Simulation summary

Crystal; Space group; System; Method; Remark; Static dielectric constant; experiment
zincblende BN; -; +2% uniaxial strain along [001]; DFT (PBEsol); -; 7.0; unstrained BN (cubic, F-43m): static permittivity = 7.1 (300 K, IR reflectivity)
BaB2ZrS3O3; P1, no. 1; -; DFT (PBEsol); -; 12.2; -
InAl3AsSb3; Cm; -; r2SCAN+D3(BJ); doubtful; 12.5; -
BaYF5; P4/mmm, no. 123; -1.5% biaxial strain in the (001) plane; DFT (PBEsol); -; 12.3; -
Ca2PF; Pmmn, no. 59; -; DFT (PBEsol); doubtful; 14.8; -
Lu4Se5S; P-1; on the lattice of Y4Se5S; DFT (PBEsol); -; 22.1; -
SrMgC2O6; R-3; -1% biaxial strain in the (0001) plane; DFT (r2SCAN); -; 8.6; -
Sr2P2O7; C2/m, no. 12; +3.38% shear strain between [001] and [010]; DFT (r2SCAN); -; 8.0; unstrained Sr2P2O7 (α, Pnma): static permittivity = 7.1 (ceramic, microwave frequency)
wurtzite-derived BeSiN2; -; -1.6% biaxial strain in the (001) plane; DFT (PBEsol); -; 8.5; -
In4SnO8; C2/m; -; DFT (PBEsol); doubtful; 11.3; -
NaYS2; R-3m, no. 166; -; DFT (PBEsol); -; 13.2; -
NaPtPS4; I4/mcm, no. 140; at 1 GPa; DFT (r2SCAN); -; 7.4; -
ZnSiO3; R3c, no. 161; -; DFT (PBEsol); -; 24.3; -
Al4GeHfO10; Amm2; -; DFT (PBEsol); -; 14.7; -
ZrTi2Pt3Si3; P3m1; +1% biaxial strain in the (0001) plane; DFT (PBEsol); -; 22.6; -
K2Al2Se3Te; C2, no. 5; -; DFT (r2SCAN); -; 8.7; -